Formula	System	Functional	Remark	Result
the reaction Mo(NH3)Br* → Mo(NH3)* + Br* on Mo/N-terminated β-Mo2N(001)	-	RPBE//rev-vdW-DF2	this method puts whole depositions too far uphill	reaction energy for separately adsorbed reactants and products 0.19 eV
the gas-phase oxidative addition RhCl(PF3) + CH4 → RhH(CH3)Cl(PF3)	-	PBE0-D3(BJ)//ωB97X-D3(BJ)	the same calculation in ωB97M-V missed its lab check on transition metals' reaction enthalpies	H(products) − H(reactants) at 298 K -55.2 kJ/mol
a free-standing (101) film of 6 cation layers cut from tetragonal (P42/nmc) Hf0.5Zr0.5O2	indexed on a 3.6 × 3.6 × 5.2 Å cell, Hf and Zr in alternate planes, bare, doped with 1 Sr for Hf and 1 O vacancy per 45 Å² cell, dopants in the second cation layer	LDA on r²SCAN+rVV10 geometries	not checked against measurements; the doped film is only metastable	dissolution energy of rocksalt SrO with displaced host cations forming monoclinic HfO2 -0.829 eV per Sr; change in E_vac(dopant side) − E_vac(far side) due to doping -0.87 eV
amorphous In-Ga-Zn oxide (In:Ga:Zn = 1:2:1)	In atom (bonded to 5 O; to 6 O without the defect; 3.94 Å from the defect) at an O vacancy holding one H (charge -1; as H on metal; the missing O was bonded to 1 In, 2 Ga and 1 Zn; nearest metals Zn at 1.8 Å, In at 2.2 Å, Ga at 2.4 Å, Ga at 3.1 Å and Zn at 3.4 Å)	LAK on r²SCAN geometries	such values missed their lab check, which had only other elements; a learned potential made the glass; it may ionize in a larger cell; metals trap two of the electrons, and in HSE06 such forms are almost never as stable as charge +1; the sign means little, as η is near 1	¹¹⁵In C_Q -237 MHz